DFT results

RPBE ΔSCF on r2SCAN+rVV10 geometries gives a C atom (bonded to H and 2 C, and to Ir of the surface; one of 5 alike) of intact adsorbed aniline on clean (111) surface of iridium (coverage 0.98 per nm²) (remark: its lab check passed, but had no case like this) a core-level C 1s binding energy (from the Fermi level, calibrated to one measured line) of 284.41 eV.